First-principles data

third intermediate in the aqueous cleavage of the Si-O bond of SiF-O at a corner of the prism Si6O9, on the edge between its two triangles, whose other corners bear H (a cluster model of SiO2) by HF, 3 further explicit waters, etchant at 1 mol/L, associative path; at this point: adduct by B3LYP-D4/C-PCM => Si-O distance (bond to the leaving group) 2.015 Å
the first intermediate in the aqueous cleavage of the Si-O bond of Si(OH)3-OH by water (helped by H2PO4⁻), 3 further explicit waters, etchant at 1 mol/L, associative path; at this point: adduct by B3LYP-D4/C-PCM => Si-O distance (bond to the leaving group) 1.682 Å
first transition state in the aqueous cleavage of the Si-O bond of SiF3-OSi(OH)3 (a cluster model of SiO2) by acetic acid, 3 further explicit waters, etchant at 1 mol/L, associative path; at this point: Si-O forms by B3LYP-D4/C-PCM => Si-O distance (bond to the leaving group) 1.596 Å, magnitude of the imaginary frequency 134 cm-1, Si-O distance (forming bond) 2.254 Å, angle between the forming bond and the bond to the leaving group 82 degrees
product adduct in the gas-phase ligand-exchange reaction of HfH(CH<sub>3</sub>O)<sub>3</sub> with SiH<sub>4</sub> to give HfH<sub>2</sub>(CH<sub>3</sub>O)<sub>2</sub> and SiH<sub>3</sub>OCH<sub>3</sub>, spin multiplicity 1 by ωB97X-D3(BJ) => Si-O distance (bond that the reaction forms) 1.72 Å, Si-O Mayer bond order (bond that the reaction forms) 0.82
first intermediate in the aqueous cleavage of the Si-O bond of Si(C6H5)(OH)2-OSiH3 (a cluster model of a low-k film or a silane's monolayer) by water (helped by H3PO4), 3 further explicit waters, etchant at 1 mol/L, associative path; at this point: adduct by B3LYP-D4/C-PCM => Si-O distance (bond to the leaving group) 1.727 Å
second intermediate in the aqueous cleavage of the Si-O bond of Si(CH3)2(OH)-OSiH3 (a cluster model of a low-k organosilicate) by HF with HCl, 3 further explicit waters, etchant at 1 mol/L, its parts already together, associative path; at this point: adduct by B3LYP-D4/C-PCM => Si-O distance (bond to the leaving group) 1.794 Å, Si-F distance (new bond) 1.735 Å, angle between the new bond and the bond to the leaving group 83 degrees
TS1 structure on the aqueous-phase pathway for Si–O scission of Si(OH)<sub>3</sub>-OSi(OH)<sub>2</sub>F (a molecular model of SiO<sub>2</sub>) by the OH⁻ anion, 3 further explicit waters, etchant at 1 mol/L, associative path; at this point: Si-O forms and 2 H transfers by B3LYP-D4/C-PCM => Si-O distance (bond to the leaving group) 1.665 Å, magnitude of the imaginary frequency 979 cm-1, Si-O distance (forming bond) 1.879 Å, angle between the forming bond and the bond to the leaving group 87 degrees
third stable intermediate on the aqueous H<sub>3</sub>PO<sub>4</sub> pathway for Si-O bond breaking in SiF<sub>3</sub>-OSi(OH)<sub>3</sub> as a cluster model of SiO<sub>2</sub>, 6 further explicit waters, etchant at 1 mol/L, associative path; at this point: adduct by B3LYP-D4/C-PCM => Si-O distance (bond to the leaving group) 1.872 Å
second transition state of Si-O bond rupture in Si(OH)F<sub>2</sub>-OSi(OH)<sub>3</sub>, modelling SiO<sub>2</sub>, by OH⁻(aq) with N(CH<sub>3</sub>)<sub>4</sub>⁺(aq), 3 further explicit waters, etchant at 1 mol/L, its parts already together, associative path; at this point: 2 H transfers by B3LYP-D4/C-PCM => Si-O distance (bond to the leaving group) 1.651 Å, magnitude of the imaginary frequency 1086 cm-1
the first intermediate in the aqueous cleavage of the Si-O bond of Si-OH at a corner of the cage Si4O6, whose other corners bear H (a cluster model of SiO2) by acid hydrolysis with H3O⁺, 3 further explicit waters, etchant at 1 mol/L, associative path; at this point: adduct by B3LYP-D4/C-PCM => Si-O distance (bond to the leaving group) 1.644 Å
Si(OH)<sub>2</sub>F-OSiH<sub>3</sub> (SiO<sub>2</sub> cluster model) + F⁻ at TS1 of aqueous Si-O bond cleavage, 1 further explicit water, etchant at 1 mol/L, associative path; at this point: Si-F forms by B3LYP-D4/C-PCM => Si-O distance (bond to the leaving group) 1.631 Å, magnitude of the imaginary frequency 156 cm-1, Si-F distance (forming bond) 2.373 Å, angle between the forming bond and the bond to the leaving group 80 degrees
third transition state in the aqueous cleavage of the Si-O bond of SiF3-OZr(OH)3 (a cluster model of a silicate of Zr) by water (helped by H3PO4), 3 further explicit waters, etchant at 1 mol/L, associative path; at this point: Si-O breaks by B3LYP-D4/C-PCM => Si-O distance (bond to the leaving group) 2.671 Å, magnitude of the imaginary frequency 67 cm-1